Computed values

| Formula | Space group | System | Functional | Remark | Result |
|---|---|---|---|---|---|
| layered hexagonal (held flat) Al0.75Sc0.25N with As on 4.17% of the anion sites | - | stress-free, one quasi-random Al36Sc12N46As2 cell | r²SCAN+rVV10 | - | effective number of nearest neighbors of As 4.9; average length of bonds to As 2.327 angstrom |
| C | Fd-3m | Na on C's site, net spin 2 μB at charge -1 and 1 μB at charge -2 | HISS | the spin is unsure | offset ΔQ of the potential energy curve minima for charge states -1 and -2 0.98 amu^½ Å; max. atomic displacement, -1/-2 0.17 angstrom |
| β-Si3N4(0001) with 6.0 Cl and 6.0 NH per nm² | - | etch step (*N)2SiCl2 + HCl(g) → (*N)SiCl3 + *NH (HCl breaking the Si-N back bond; once the site has reacted with 1 HCl; the site also has a dative bond to *NH2), 1.50 nm² cell | r²SCAN+rVV10 | one edge is a state of the slab's back | computed thin-slab bandgap (before the etch step, surface states included) 4.29 eV |
| Mo(110) (clean surface) | - | ordered monolayer of the carboxylic acid C8H8O2 (R-COOH → RCOO* + ½ H2, R = benzyl), areal density 3.58 nm⁻², 1-molecule supercell | rev-vdW-DF2 | this kind of calculation missed its lab check; such tilts were far too large; a carboxylate has bent over, and binds through its carbon too | chain tilt with respect to the substrate normal 39 deg |
| wurtzite GaN | P63mc | Hg on Ga's site, charge 0, spin 1/2, about Cs symmetry, nucleus: Hg with 4 N at 2.17 to 2.32 Å, part of the defect, 2.32 Å from the atom with the most spin | HSE06 hybrid DFT | the isotropic part lacks core polarization | ¹⁹⁹Hg isotropic hyperfine parameter a -1302 MHz; anisotropic ¹⁹⁹Hg hyperfine constant b (A∥ = a + 2b) 108 MHz |
| the reaction Ni(CH2CHCH2)2* → Ni(CH2CHCH2)* + CH2CHCH2* on Ni-terminated δ-Ni2Si(100) (axes b < a < c) precovered with 13.4 Si per nm² | - | 1.05 nm² cell | RPBE//rev-vdW-DF2 | the surface itself rearranges | forward activation barrier from the adsorbed reactant 0.60 eV; ETS − E(gas-phase reactant) -1.22 eV |
| Bi_3 cluster on the clean GaAs(110) surface | - | lowest-energy structure found, unreacted with the surface | GGA-PBEsol | the same calculation in r2SCAN+rVV10 missed its lab check; a cluster changed between flat and heaped in this method | energy gain per atom on clustering of isolated adatoms (positive if clustering is favourable) 0.47 eV; ΔE for detaching one adatom to infinite separation on the surface 0.74 eV; mean adsorption energy per atom relative to free atoms (positive = exothermic) 2.60 eV |
| amorphous In-Ga-Zn-O (In:Ga:Zn = 5:1:6) | - | O atom (bonded to 2 In and 1 Zn; 3.10 Å from the defect) at an O vacancy with one H 2.5 Å away (charge -1; as H on metal; the missing O was bonded to 3 In; the metals nearest to the vacant site are In at 1.9 Å, In at 2.2 Å, In at 2.4 Å, In at 2.5 Å and Ga at 3.6 Å) | r2SCAN meta-GGA | such values missed their lab check; a learned potential made the glass; it may ionize in a larger cell; metals trap two of the electrons, and in HSE06 such forms are almost never as stable as charge +1; includes a lasting rearrangement of the glass | ¹⁷O C_Q 4.93 MHz; electric-field-gradient (EFG) asymmetry η 0.71 |
| BHF₂* dissociation to BF₂* + H* at the (111) surface of rhodium | - | - | rev-vdW-DF2 | this method missed its lab check; no saddle, as the path falls straight to the products; a reactant or product has no intact minimum | energy of the highest point on the proposed path relative to the gas-phase reactant -0.10 eV |
| hydroxylated monoclinic HfO₂ (1̄11) with terminal and bridging OH densities of 2.3 and 2.3 nm⁻² respectively | - | reaction O-TiCl3* + H2O → O-TiCl2(OH)* + HCl (co-reactant's ligand exchange; following O-H* + TiCl4 → O-TiCl3* + HCl; the grafted Ti is bonded to two O of the surface), calculated in a cell of 1.31 square nanometers | HSE06-D3(BJ)//r²SCAN+rVV10 | r2SCAN+rVV10 missed its lab check on barriers; a higher saddle may lie on the way; the barrier may be largely the molecule's release from another site; the products lie above the transition state; the saddle covers only part of the step | transition-state energy above the adsorbed reactants 1.33 eV; transition-state energy relative to the separated reactants -0.09 eV |
| sinoite (Si₂N₂O) | - | silicon-site antimony, total magnetization (μB): 0 for q = -1, 1 for q = -2 | HSE06 hybrid DFT | one charge is never the lowest (negative U); the same atoms are lower as another defect; such energies were too low in their lab check | vertical electron photoionization energy of the defect in charge state -2 2.48 eV; Eem^vert (h⁺ capture, initial q = -2) 4.11 eV |
| amorphous oxide of Ga and Zn in the atomic ratio 2:1 | - | Ga atom (bonded to 4 O; 3.38 Å from the defect) at an O vacancy (charge 0; the missing O was bonded to 2 Ga and 1 Zn; nearest metals Zn at 1.5 Å, Ga at 1.6 Å, Ga at 1.8 Å, Ga at 3.1 Å and Ga at 3.3 Å) | r2SCAN meta-GGA | not checked against measurements; a learned potential made the glass; with the core hole its sign may differ | initial-state Ga 1s core-level shift (CLS) from the mean Ga binding energy in the defect-free film -0.37 eV; initial-state gallium 1s core-electron binding energy minus that of the same atom without the defect -0.08 eV |